Computed values

Task: estimate the r2SCAN+rVV10 result for the band of the bend of OH bonded to Si (mixed with the motion of the slab's own bonds; Si-O stretch of OH bonded to Si; the lower in wavenumber of 2 such; 2 modes per cell) at the reacting site before the step O-HfCl3* + O → O-HfOCl2* + Cl (earlier: HfCl4 binds at O-H and loses Cl as HCl) on α-cristobalite SiO2(101) with 4.9 single silanols per nm² (1.6 nm² cell) (remark: not checked against measurements; less sure, as it couples to atoms that were held).
Answer: infrared intensity I_⊥ (per cell, field perpendicular to the surface plane) 71 km/mol